Formula, Theory, Energy relative to the C2221 phase [meV atom⁻¹]
alpha-quartz SiO2, DFT (LDA), -40.91